DFT results

Au7Zn [Fm-3m] / WC / average DOS within approximately ±0.4 eV of the Fermi level 0.306 states/eV per atom
CoPtNi3 [No. 107] / r²SCAN / average DOS within approximately ±0.4 eV of the Fermi level 1.140 states/eV per atom / degree of spin polarisation around E_F -70.95 % / maximum site-projected spin moment 2.060 μ_B